DFT results

- isolated W atom adsorbed on the basal plane of single-layer 1T-HfSe2: transition-state theory on rev-vdW-DF2 (remark: the same calculation in r2SCAN+rVV10 missed its lab check on barriers; the prefactor is assumed, and may be tenfold off) rate per path of hopping in the easiest direction (25 °C) 0.00046 s⁻¹, rate per path of hopping in the easiest direction (100 °C) 1.0 s⁻¹, rate per path of hopping in the easiest direction (250 °C) 7000 s⁻¹, rate per path of hopping in the easiest direction (400 °C) 1e+06 s⁻¹
- diffusion of the pair of substitutional P and a vacancy on Si sites along the Σ11 (113)[1-10] symmetric tilt grain boundary in fluorite CoSi2: r2SCAN meta-GGA (remark: not checked against measurements; a lower path may exist) migration barrier (along [1-10]) 2.01 eV, migration barrier (along [33-2]) 2.81 eV, migration barrier in the easiest direction minus the bulk's 0.01 eV, migration barrier in the easiest direction minus the bulk's, plus the segregation energy -1.53 eV
- bare (110)-oriented rutile SnO2 surface, etch step NF3(g) → 2 F (each on 1 Sn) + NF (on 1 O) (NF3 breaking its N-F bond), 1.29 nm² surface cell: transition-state theory on RPBE//r2SCAN+rVV10 (remark: not checked against measurements; sensitive to the slab's thickness) log10 of the rate of crossing the barrier in s⁻¹ (from the gas at 1 Torr, per free site, 25 °C) -5.4, log10 of the rate of crossing the barrier in s⁻¹ (from the gas at 1 Torr, per free site, 250 °C) -2.4, log10 of the rate of crossing the barrier in s⁻¹ (from the gas at 1 Torr, per free site, 600 °C) -0.6
- HfZrO4 (Pc), Al on Hf's site, polar orthorhombic phase, Hf and Zr in alternate (001) planes, charge -1, C1 symmetry, atom: the defect's Al, with 6 O as neighbours: PBEsol at r2SCAN's lattice single-atom (Einstein) wavenumber (stiffest axis, with all other atoms held, 96-site cell, one k-point) 360 cm-1
- β-gallia (C2/m), vacancy-Ca pair (V_{O}–Ca_{Ga}), mean bond lengths 2.00 Å to the 6 O neighbours of the Ga site and 1.87 Å to the 3 Ga neighbours of the O site, net magnetization 1 μB at charge 0 and 0 μB at charge -1, metastable configuration of charge 0: HISS (remark: one charge is never the lowest (negative U); such values missed their lab check) relaxation energy (charge 0, from the geometry of charge -1) 1.49 eV, Huang Rhys factor (charge 0, from the geometry of charge -1) 53, effective phonon energy (charge 0, along the 0/-1 configuration coordinate) 24 meV, relaxation energy (charge -1, from the geometry of charge 0) 1.66 eV, Huang Rhys factor (charge -1, from the geometry of charge 0) 47, effective phonon energy (charge -1, along the 0/-1 configuration coordinate) 31 meV
- layered hexagonal Zn0.67Mg0.33O with Al donors on 12.5% of the cation sublattice and compensating metal-site vacancies on 6.25% of it, flat layers imposed, zero pressure, one Zn23Mg16Al6O48 SQS: DFT-LDA (remark: not checked against measurements) energy relative to the wurtzite phase -4.8 meV per formula unit
- Zr(CH3NCH2)(N(CH3)2) adsorbed on Al-terminated D023-ZrAl3(110): rev-vdW-DF2 net Bader charge on the adsorbate -0.95 e, work function change on adsorption (one adsorbate per 1.47 nm²) -0.89 eV, highest harmonic wavenumber of the adsorbate 2995 cm-1
- a-InGaO (In:Ga = 1:2), O atom (neighbours Ga at 1.91 Å (which has 4 O), Ga at 1.92 Å (3 O), In at 2.24 Å (6 O); H at 2.28 Å; 1.93 Å from the defect) at an O vacancy with one H 3.7 Å away (charge 0; as H on metal; the missing O was bonded to 3 Ga; the metals nearest to the vacant site are Ga at 1.7 Å, In at 2.2 Å, In at 2.3 Å, In at 3.0 Å and Ga at 3.4 Å): r2SCAN meta-GGA (remark: a learned potential made the glass; this form is never the stable one in HSE06) net s spin on the atom (in its PAW sphere) 0.008 electrons, net p spin on the atom (in its PAW sphere) 0.060 electrons